r2SCAN+rVV10 gives the band of the rock of CH3 bonded to C (mixed with the C-C stretch of CH3 bonded to C; the 3rd highest in wavenumber of 3 such; 2 modes per cell) at the reacting site after the step O-SiMe3* + AlMe2(OiPr) → O-AlMe(OiPr)* + SiMe4 (earlier: SiMe3(NMe2) binds at O-H and loses NMe2 as HNMe2) on hydroxylated α-cristobalite SiO2(101) (single silanols, 4.9 OH/nm²) (1.6 nm² supercell) (remark: the product may have lower forms) a portion of the band attributable to the stated motion of 72 %.

r2SCAN+rVV10 predicts that a single Ti adatom on monolayer h-BN under 1.5% of biaxial tension (remark: this method missed its lab check on metal adatoms) has an adsorption energy referenced to the isolated gas-phase atom (negative if bound) of -0.904 eV.